Formula & System & Method & Remark & Result \\
\hline
Cl adatom on N(CH$_{3}$)$_{2}$-precovered, Si-terminated TaSi$_{2}$(10$\bar{1}$2) (3.9 N(CH$_{3}$)$_{2}$ per nm²) & cell cross-section 1.53 nm^2 & RPBE//rev-vdW-DF2 & the same calculation in rev-vdW-DF2 missed its lab check on clean surfaces & ΔE$_{ads}$ (negative for stable adsorption) -2.68 eV; adsorption energy difference from the bare surface (positive if weaker) 0.42 eV \\
cyclo-CH$_{2}$CH$_{2}$CH$_{2}$CHCH adsorbed on Ir(100) & - & r2SCAN+rVV10//rev-vdW-DF2 & the same calculation in rev-vdW-DF2 missed its lab check & ΔE$_{ads}$ (negative for stable adsorption) -2.15 eV; E$_{f}$ (vs. CH$_{4}$(g), H$_{2}$(g)) 3.27 eV \\